First-principles data

KNaTeBr₆ (P312, No. 149) | DFT-PBEsol | volume: 36.1 Å³/atom
Cd₂AsAt (I-42d, No. 122) | r2SCAN-L | volume: 35.5 Å³/atom
KNO₂ (C2, No. 5) | SevenNet-0+D3(BJ) (machine-learned potential) | lowest optical phonon at the zone centre (negative if imaginary): 97.73 cm⁻¹
BaSrIn4O8 (Pm) | hybrid DFT (HSE06) | longitudinal speed of sound in a polycrystal: 5.201 km/s | transverse speed of sound in a polycrystal: 2.655 km/s | elastic Debye temperature: 357.6 K
Ga₃Al₂N₄P (R3m, No. 160), +0.5% biaxial strain in the (10-10) plane | DFT-PBEsol | volume: 12.6 Å³/atom
OsAgO₄ (I-4, No. 82) | DFT-PBEsol (remark: doubtful) | energy of formation: -0.62 eV/atom
Zr4GeSi (I422), -1.5% biaxial strain in the (100) plane | HISS | computed band gap: 0.00 eV
Mg₂Co₃Ga (R-3m, No. 166), -1% biaxial strain in the (0001) plane | hybrid DFT (HSE06) (remark: doubtful) | volume: 14.9 Å³/atom